Calculated properties

Compound & Space group & Method & Result \\
\hline
Ru$_3$ThSi$_2$ & #191 & DFT-r2SCAN & interband imaginary permittivity ε″ at 0.5 eV 57; interband imaginary permittivity ε″ at 0.75 eV 41; interband imaginary permittivity ε″ at 1 eV 31; interband imaginary permittivity ε″ at 1.25 eV 22; interband imaginary permittivity ε″ at 1.5 eV 16; interband imaginary permittivity ε″ at 2 eV 17 \\
TiRhBa$_2$O$_6$ & #225 & DFT-r2SCAN & interband imaginary permittivity ε″ at 0.5 eV 0.92; interband imaginary permittivity ε″ at 0.75 eV 0.17; interband imaginary permittivity ε″ at 1 eV 0.06; interband imaginary permittivity ε″ at 1.25 eV 0.14; interband imaginary permittivity ε″ at 1.5 eV 0.52; interband imaginary permittivity ε″ at 2 eV 2.5 \\
Cu$_2$NiY & #160 & DFT-r2SCAN & interband imaginary permittivity ε″ at 3 eV 9.3; interband imaginary permittivity ε″ at 5 eV 5.4 \\
ordered Mg$_{0.5}$Hg$_{0.5}$ & #221 & DFT-r2SCAN & interband imaginary permittivity ε″ at 0.5 eV 138; interband imaginary permittivity ε″ at 0.75 eV 27; interband imaginary permittivity ε″ at 1 eV 10; interband imaginary permittivity ε″ at 1.25 eV 5.1; interband imaginary permittivity ε″ at 1.5 eV 4.5; interband imaginary permittivity ε″ at 2 eV 4.5 \\
Pd$_3$S$_4$ & #227 & DFT-r2SCAN & interband imaginary permittivity ε″ at 0.5 eV 11; interband imaginary permittivity ε″ at 0.75 eV 24; interband imaginary permittivity ε″ at 1 eV 47; interband imaginary permittivity ε″ at 1.25 eV 34; interband imaginary permittivity ε″ at 1.5 eV 39; interband imaginary permittivity ε″ at 2 eV 22 \\
Fe$_2$TaB$_2$ & #139 & DFT-r2SCAN & interband imaginary permittivity ε″ at 0.5 eV 70; interband imaginary permittivity ε″ at 0.75 eV 41; interband imaginary permittivity ε″ at 1 eV 30; interband imaginary permittivity ε″ at 1.25 eV 25; interband imaginary permittivity ε″ at 1.5 eV 24; interband imaginary permittivity ε″ at 2 eV 21 \\
NiCaGeN & #129 & DFT-r2SCAN & interband imaginary permittivity ε″ at 0.5 eV 0.83; interband imaginary permittivity ε″ at 0.75 eV 5.0; interband imaginary permittivity ε″ at 1 eV 9.6; interband imaginary permittivity ε″ at 1.25 eV 8.8; interband imaginary permittivity ε″ at 1.5 eV 7.1; interband imaginary permittivity ε″ at 2 eV 7.6 \\
Zr3Fe2Co & P4/mmm & DFT-r2SCAN & interband imaginary permittivity ε″ at 3 eV 17; interband imaginary permittivity ε″ at 5 eV 12 \\
Sc5SbS4 & Immm & DFT-r2SCAN & interband imaginary permittivity ε″ at 3 eV 5.3; interband imaginary permittivity ε″ at 5 eV 5.9 \\
GaZnHf$_2$ & #38 & DFT-r2SCAN & interband imaginary permittivity ε″ at 0.5 eV 30; interband imaginary permittivity ε″ at 0.75 eV 27; interband imaginary permittivity ε″ at 1 eV 17; interband imaginary permittivity ε″ at 1.25 eV 15; interband imaginary permittivity ε″ at 1.5 eV 14; interband imaginary permittivity ε″ at 2 eV 11 \\
Zr$_2$Mg$_2$Y$_3$ & #65 & DFT-r2SCAN & interband imaginary permittivity ε″ at 3 eV 13; interband imaginary permittivity ε″ at 5 eV 4.9 \\
SnCuIrRh & #216 & DFT-r2SCAN & interband imaginary permittivity ε″ at 3 eV 12; interband imaginary permittivity ε″ at 5 eV 5.5 \\